Calculated properties

Crystal & Theory & Remark & Result \\
\hline
rosiaite (lead metaantimonate) & DFT (r2SCAN) & - & energy of formation -1.6 eV/atom \\
Im-3m Nb(110) on Pnma CaSnO3(010), fit 4 & r2SCAN+rVV10 with HSE06 band edges & this method failed a lab check: a barrier's change between two metals on one substrate & electron barrier 0.490 eV; hole barrier 3.72 eV \\
Cmc21 Rb2Se3(110) on Fd-3m Si(111) & r2SCAN+rVV10 & - & shortest distance across 2.36 Å \\
Pnma IrSi(011) on Ia-3 Dy2O3(110) & r2SCAN+rVV10 & - & shortest distance across 1.72 Å; interface dipole 2.62 eV \\
hexagonal C(0001) on rhombohedral AgScO$_2$(0001) & r2SCAN+rVV10 & - & shortest distance across 2.40 Å; interface dipole 0.182 eV \\
junction between Zn$_{0.625}$Cd$_{0.375}$Te and Zn$_{0.75}$Cd$_{0.25}$Te on Zn$_{0.75}$Cd$_{0.25}$Te(001) & HSE06 + spin-orbit coupling & - & electron barrier from the first layer into the second 0.0743 eV; hole barrier from the first layer into the second 0.0266 eV; calculated first layer's gap 1.62 eV; calculated second layer's gap 1.72 eV \\
cubic LiBr(100) grown on cubic BaO(100) & r2SCAN+rVV10 with HSE06 band edges & - & valence offset (film less substrate) 0.627 eV; conduction offset (film less substrate) 3.53 eV \\
tetragonal Sn(100)/orthorhombic ScAlN$_2$(100) [wurtzite (11-20)] interface & r2SCAN+rVV10 with HSE06 band edges & this method failed a lab check: a barrier's change between two metals on one substrate & electron barrier 2.33 eV; hole barrier 1.88 eV \\
P-4m2 HgCdTe2(100) [zincblende (110)] on P4/ncc Sr3SiO5(101) & r2SCAN+rVV10 & - & work of separation 0.657 J/m²; shortest distance across 2.14 Å; interface dipole 1.24 eV \\
WTeSe/ZrS$_2$ bilayer & r2SCAN+rVV10 with HSE06 band edges & - & electron barrier from the lower sheet into the upper 1.00 eV \\
fcc Cu(110)/orthorhombic GaO$_2$H(100) interface & r2SCAN+rVV10 with HSE06 band edges & this method failed a lab check: a barrier's change between two metals on one substrate & electron barrier 0.738 eV; hole barrier 4.79 eV \\
perovskite KMgH$_3$(110) grown on cubic ZnSe(110) & r2SCAN+rVV10 with HSE06 band edges & - & valence offset (film less substrate) -1.41 eV; conduction offset (film less substrate) -0.140 eV \\
fcc Pt(111) on tetragonal TaO$_2$(100) & r2SCAN+rVV10 & - & work of separation 2.41 J/m²; shortest distance across 2.67 Å; contact potential 1.42 eV \\
trigonal Ni$_2$In$_3$(10$\bar{1}$0) on hexagonal AlN(10$\bar{1}$0) & r2SCAN+rVV10 & - & shortest distance across 1.97 Å; interface dipole 0.0200 eV \\
orthorhombic GeS(100) on cubic InAs(110) & r2SCAN+rVV10 & - & work of separation 0.326 J/m²; shortest distance across 3.12 Å; interface dipole 0.0385 eV \\
Mo$_{0.5}$W$_{0.5}$S$_2$/WSeTe bilayer & r2SCAN+rVV10 with HSE06 band edges & - & electron barrier from the lower sheet into the upper -0.787 eV \\